Computed values

## free-standing pristine monolayer 1H-WSe2, at 4% biaxial tension
r2SCAN+rVV10 results
HOMO energy relative to the vacuum level: -5.41 eV
E_LUMO − E_vac: -4.29 eV

## Mo (Im3̄m), substitutional-interstitial Al-O pair (Al on the Mo site), 108-atom host supercell, defects separated by 1.77 Å, no host atom adjacent to both, 5 molybdenum atoms next to the oxygen
DFT-r2SCAN results
change in relaxation volume upon pair formation: -2.4 Å^3
maximum host-atom displacement: 0.24 Å
Al Bader charge: 1.59 e
d_min(Al-Mo): 2.60 Å
off-centre shift of aluminum relative to its lattice site: 0.37 Å
O Bader charge: -1.44 e

## amorphous InGaZnO₄ generated with a cooling rate of 270 K/ps, Ga atom (bonded to 5 O; 3.61 Å from the defect) at interstitial H (charge -1; as a hydroxyl; nearest metals Ga at 2.2 Å, In at 2.6 Å, In at 2.6 Å, Zn at 2.9 Å and In at 3.4 Å)
DFT-r2SCAN results
remark: not checked against measurements; a learned potential made the glass; it may ionize in a larger cell; metals trap two of the electrons, and in HSE06 such forms are almost never as stable as charge +1; without the cell's charged background, about 0.2 eV higher per unit of positive charge; with the core hole its sign may differ
Ga 1s binding energy shift in the initial-state approximation, relative to the Ga mean in the pristine film: 0.58 eV
initial-state chemical shift of the Ga 1s XPS binding energy from the same atom's defect-free value: 0.00 eV

## H₂ adsorbed on Ru(0001) already carrying 11.8 O adatoms per square nanometre, lateral cell area: 1.02 nm²
r2SCAN+rVV10//rev-vdW-DF2 results
remark: a rough estimate, and no saddle
penetration barrier through the adlayer, relative to the gas-phase molecule: 0.14 eV

## amorphous In-Ga-Zn oxide (In:Ga:Zn = 3:1:2), O atom (neighbours Ga at 1.89 Å (which has 4 O), Ga at 1.90 Å (3 O), Zn at 2.05 Å (4 O), Zn at 2.37 Å (4 O); 2.36 Å from the defect) at an O vacancy (charge 0; the missing O was bonded to 1 In, 1 Ga and 2 Zn; nearest metals Ga at 1.7 Å, In at 1.9 Å, Zn at 2.4 Å, Zn at 2.9 Å and Zn at 2.9 Å), 1 eV broadening, energy scale calibrated to ZnO's measured peak
r2SCAN with half a core hole results
remark: not checked against measurements; a learned potential made the glass; includes a lasting rearrangement of the glass
absolute height of the 1st of 3 peaks in the oxygen K-edge absorption spectrum: 1.24 Mb
O K-edge XANES peak height (absolute cross section, 2nd of 3 peaks): 1.30 Mb
O K-edge XANES peak cross-section (peak 3 of 3): 0.45 Mb

## InAs (indium arsenide) (F4̄3m), Te_As at the (111) intrinsic stacking fault, +1 charge state, referenced to the corresponding bulk site on the energetically favored side of the polar fault
r2SCAN (VASP) results
remark: not checked against measurements; uncertain by about 0.005 eV from the potential step across the fault
segregation energy E_seg (negative if favourable) in locally hexagonal stacking, 0.4 Å from the fault centre on the anion-face side: -0.005 eV
site energy at 3.1 Å from the fault center toward the cation face (hexagonal stacking): -0.010 eV
relative energy of the site in a cubic-stacked layer 4.0 Å from the fault centre towards the anion-terminated face: 0.020 eV
relative energy of the site in a cubic-stacked layer 11.1 Å from the fault centre towards the anion-terminated face: 0.029 eV

## CoSi₂ (cobalt silicide) (Fm3̄m), fluorite structure, [100] tension at a constant hydrostatic pressure of 8 GPa, other stress components relaxed, stress and strain relative to the hydrostatic state
DFT-r2SCAN results
remark: run without spin, though a magnetic state lies lower at the highest stress; past the first instability in r2SCAN
length of the most stretched Si–Si bond at 45% tensile strain: 3.804 Å
length of the most stretched Si–Si bond at 47.5% tensile strain: 3.870 Å
length of the most stretched Si–Si bond at 50% tensile strain: 3.936 Å
length of the most stretched Si–Si bond at 52.5% tensile strain: 4.001 Å
length of the most stretched Si–Si bond at 55% tensile strain: 4.067 Å
length of the most stretched Si–Si bond at 57.5% tensile strain: 4.132 Å

## cyclo[CH(SiI)CHCHCHCH]* → Cp(ads) + SiI* on the Co/Si-terminated (100) surface of CoSi
rev-vdW-DF2 results
remark: this method missed its lab check
activation barrier relative to the adsorbed reactant: 0.87 eV

## gas-phase dissociative electron attachment e⁻ + C2HF3 → CHF=CF⁻ + F, parent molecule: trifluoroethylene
r2SCAN-D4//ωB97X-D3(BJ) results
remark: not checked against measurements
thermochemical threshold at 0 K: 3.56 eV

## FSG dielectric (SiOF) with [F] = 7 at.% (Si₃₆F₈O₆₈), reaction Si-F + H2O → Si-OH + HF of one molecule with one Si-F bond, attack at a single representative 1.58 Å bond, on a four-coordinate Si with F at 1.58 Å and O at 1.60, 1.62 and 1.62 Å, departing F bound to 1 Si
r2SCAN+rVV10 results
remark: this method missed its lab check on reaction energies; the glass is a bond-switching model
energy change on reaction (starting from the free gas and the empty glass, by-product lost to the gas phase, negative if energetically favoured): 0.33 eV

## amorphous SiOCN with 11% H (modelled as Si40O40N18C10H14), one Cl2 molecule, at one cell's bottleneck, in a ring of 11 Si, 1 C, 3 N and 7 O atoms, centred 2.12 Å from the nearest atom of the undisturbed glass, closest contact Cl to H 2.46 Å
r2SCAN+rVV10 results
remark: not checked against measurements; the glass is a bond-switching model; for the intact gas, which may also react with the glass
ETS − E_gas for permeation (TS: highest point of the easiest path through the glass, gas: free-gas reference state): 0.28 eV
diffusion barrier (highest point on the lowest-barrier path through the glass, relative to the lowest-energy site): 0.94 eV
ZPE correction to the activation energy of permeation: 0.04 eV

## In-Ga-Zn oxide (amorphous, 2:1:2 metal atomic ratio), O atom (bonded to 1 In and 2 Zn; to 1 In and 3 Zn without the defect; 2.96 Å from the defect) at an O vacancy (charge +2; the missing O was bonded to 1 In and 3 Zn; nearest metals Zn at 1.8 Å, Zn at 2.7 Å, In at 3.1 Å, Zn at 3.5 Å and Ga at 3.6 Å)
HSE06 on r2SCAN geometries results
remark: such values missed their lab check; a learned potential made the glass; includes a lasting rearrangement of the glass
¹⁷O quadrupolar coupling constant C_Q: 4.64 MHz

## an isolated pair of neutral Tc and W atoms, lowest electronic state found, the interaction energy over the bare nuclei's repulsion
scalar-relativistic r2SCAN results
remark: not checked against measurements; r2SCAN's free Tc atom has a configuration that isn't the lowest in CCSD(T); lacks spin-orbit coupling, which matters here
screening function φ(1.1 Å): 0.00306
screening function φ(1.2 Å): 0.00195
screening function φ(1.3 Å): 0.00119
screening function φ(1.4 Å): 0.000675
screening function φ(1.5 Å): 0.000334
screening function φ(1.6 Å): 0.000114

## monoclinic HfO₂, nitrogen interstitial defect complexed with a hydrogen interstitial defect, total magnetic moment 0 μB for q = +2 and 1 μB for q = +1, metastable configuration at q = +1
DFT-HSE06 results
remark: one charge is never the lowest (negative U); from an extrapolated curve; such values missed their lab check
Franck–Condon shift dFC in charge state +1, from the geometry of charge state +2: 0.90 eV
Huang–Rhys factor for lattice relaxation after the charge-state change +2 → +1, evaluated in charge state +1: 23

## CH₂C(O)CHC(CH₂)O on a ScSi(010) surface terminated by both Sc and Si atoms (indexed with c < a < b)
rev-vdW-DF2 results
Bader charge on the adsorbate (net): -1.94 e
ΔΦ_ads at an area of 1.16 nm² per adsorbate: 0.75 eV
top harmonic vibrational frequency of the adsorbed species: 3118 cm⁻¹

## W substituting for Si at the tetragonal WSi₂(110)/N-terminated TiN(111) coincidence interface, antisite at an Si site, 1.4 Å from the interface plane, 0.71 nm² of interface per antisite, matching 4:9 surface unit cells, rotated 0.2°, TiN at 1.2% and 0.4% strain
DFT-r2SCAN results
remark: not checked against measurements; an idealized interface, with no sites tried inside the TiN
impurity segregation energy with respect to a substitutional lattice site in bulk WSi₂ (negative if bound): -2.66 eV

## gas-phase dissociation MgCp(SMe) → MgCp + SMe
r2SCAN-D4//ωB97X-D3(BJ) results
remark: not checked against measurements
bond dissociation energy at 0 K: 3.11 eV

## clean Si0.75Ge0.25(001)-2×1, strained to the lattice of Si (−1.0%), reaction C (adatom) + Si (top layer) → C (top layer) + Si (adatom) (an adatom's exchange into the top layer), 2.36 nm² cell
transition-state theory on RPBE//r2SCAN+rVV10 results
remark: not checked against measurements; one random arrangement of the alloy
log10 of the rate constant in s⁻¹ at 400 °C: 6.3
log10 of the rate constant in s⁻¹ at 600 °C: 7.8
log10 of the rate constant in s⁻¹ at 800 °C: 8.8
log10 of the rate constant in s⁻¹ at 1000 °C: 9.5

## HfCp2Me2 adsorbed on amorphous SiO2 with 2.1 OSiMe3 and 2.1 OH per nm², undissociated, 0.69 molecules/nm²
rev-vdW-DF2//r2SCAN+rVV10 results
remark: not checked against measurements; one small patch, and a learned potential made the glass; the surface is metastable, as it has a lower form
ΔE_ads (negative means binding): -0.73 eV

## HF₂⁻-mediated Ge–Ge scission of Ge(SiH₃)₂(OH)-GeH₃ (a cluster representing SiGe) in aqueous medium, with 3 extra water molecules treated explicitly, 1 mol L⁻¹ etchant, direct pathway involving no adduct
r2SCAN-D4/SMD//B3LYP-D4 results
remark: this method missed its lab check; the change with temperature is unreliable; ωB97M-V's barriers for Ge and SiGe are far above those from measured etch rates
log10 k (Eyring, per bond, k in s⁻¹, 80 °C, 1 M etchant): -7.3

## AlN (aluminum nitride) (P6₃mc), ordered alloy with arsenic at a site fraction x = 1/8 on the nitrogen sublattice, wurtzite, charge-neutral Al₈N₇As supercell, space group P3m1, uniaxial tension along [0001], other stress components relaxed
DFT-r2SCAN results
remark: on a coarse k-mesh that may miss the band edges
Eg at the highest stress reached in r2SCAN (highest filled to lowest empty state, 0 if the impurity supplies carriers): 1.47 eV

## adsorbed H₂S on clean Pnma NiSi(010), with b the shortest cell edge, undissociated, 0.89 molecules/nm²
r2SCAN+rVV10 results
remark: the thin slab distorts; the surface is metastable, as it has a lower form; at best metastable, as a reacted form is lower in r2SCAN+rVV10; a bond of the surface opens
shortest S-Ni bond length between adsorbate and surface: 2.17 Å
largest-magnitude change in S-H bond length on adsorption (signed): 0.015 Å

## a 6-atom Ru cluster on Cu(100), lowest form found, unreacted with the surface
r2SCAN+rVV10 results
remark: this method missed its lab check
binding energy per atom relative to isolated adatoms (positive = bound): 1.32 eV
E_(N−1) + E1 − EN (adsorbed clusters and isolated adatom): 2.03 eV
energy per atom above the bulk-metal reference: 1.50 eV
Eb/n relative to isolated gas-phase atoms (positive = bound): 5.17 eV
dissociation energy into adsorbed 4-atom and 2-atom clusters: 1.63 eV
dissociation energy into adsorbed 3-atom and 3-atom clusters: 2.89 eV

## gaseous Hf(C14H24N)(C7H7) (C14H24N has SMILES Cc1c(C(C)(C)C)[n-]c(C(C)(C)C)c1C, C7H7 has SMILES C1=CC=C[CH-]C=C1), from the crystal with space group P212121, 4 formula units per primitive cell, hypothetical packing copied from the Zr analogue
rev-vdW-DF2 results
electric dipole moment: 3.07 D
mean r(Hf–N): 2.305 Å
mean r(Hf–C): 2.372 Å

## NH₃ on Rh(111), lateral cell area: 1.01 nm²
rev-vdW-DF2 results
φ (coverage 4.0 nm⁻²): 2.79 eV
average QTAIM (Bader) charge per adsorbate at 4.0 nm⁻²: 0.10 e
φ (coverage 5.0 nm⁻²): 2.60 eV
average QTAIM (Bader) charge per adsorbate at 5.0 nm⁻²: 0.07 e
φ (coverage 6.0 nm⁻²): 2.46 eV
average QTAIM (Bader) charge per adsorbate at 6.0 nm⁻²: 0.04 e

## gaseous SiH2(SMe), name: dihydrido(methanethiolato)silicon
binary-encounter-Bethe (BEB) theory on Hartree-Fock orbitals with an ωB97M-V threshold results
remark: not checked against measurements
k_ion (Maxwellian electrons, kBT = 2 eV): 6e-16 m³/s
k_ion (Maxwellian electrons, kBT = 3 eV): 3.7e-15 m³/s
k_ion (Maxwellian electrons, kBT = 5 eV): 2e-14 m³/s
k_ion (Maxwellian electrons, kBT = 10 eV): 8.8e-14 m³/s

## Ag(111) under 3% of biaxial compression
DFT-PBEsol results
electron work function: 4.64 eV

## gas-phase reaction AlMe(OH)2 → Al(OH)2 + Me
a collision-limit estimate on ωB97M(2)//PBE0-D3(BJ) results
remark: not checked against measurements
upper-limit estimate of log10(k∞ / s⁻¹) at T = 200 °C: -21.5
upper-limit estimate of log10(k∞ / s⁻¹) at T = 300 °C: -14.7
upper-limit estimate of log10(k∞ / s⁻¹) at T = 400 °C: -9.9

## gaseous SnMe3(OSiH3), name: trimethyl(siloxo)tin
B2GP-PLYP-D3(BJ)//ωB97X-D3(BJ) results
remark: not checked against measurements; the ion is at best metastable; a dipole-bound anion wouldn't show in this basis
adiabatic electron affinity Eea: -0.11 eV

## nitrogen vacancy in a stack of a-Al₂O₃ between two TaN(001) electrodes, outermost electrode layer at interface 1, site coordinated by 1 Al + 5 Ta, 8.0×10¹³ cm⁻²
DFT-PBEsol results
remark: one site in one model; includes a wider rearrangement of the stack; another form of the defect shifts it differently; only its sign was checked against measurements
Δφbn (positive if EWF rises): 0.01 eV

## free-standing (001) slab of nonpolar orthorhombic (Pbcn) ZrO₂ with 5 cation layers, hkl relative to a 5.0 Å × 5.6 Å × 5.2 Å cell, unpassivated
PBEsol on r2SCAN+rVV10 geometries results
remark: not checked against measurements
energy of the parent bulk crystal relative to the bulk monoclinic (P21/c) phase: 159.5 meV per cation

## aqueous-phase splitting of the Ga(OH)₂(H₂O)-OSn(OH)₃ cluster at its Ga-O linkage by HCl (model for IGZO, ITO and other In, Ga, Zn or Sn oxides), reactants plus 3 explicit H2O, preformed etchant complex conc. 1 M, incoming group attaches to the metal first
ωB97M-V/SMD//B3LYP-D4 results
remark: this method missed its lab check; the vibrations don't confirm a saddle; the metal has fewer neighbors than in many solids, so may react far more easily than its film; the metal may hold too few waters; ωB97M-V's barriers on metals are below measured ones; forms with a further bridge, which can be much lower, were left out
contribution of the gas-phase electronic energy to Δ‡G at T = 25 °C: 80.7 kJ mol⁻¹
continuum solvation contribution to the Gibbs energy of activation at 25 °C: -48.9 kJ mol⁻¹
zero-point component ΔE_ZPE of the Gibbs activation energy at 25 °C: -9.2 kJ mol⁻¹
thermal enthalpy contribution to the Gibbs free energy of activation at 25 °C: -0.4 kJ mol⁻¹
−TΔ‡S (25 °C): 0.4 kJ mol⁻¹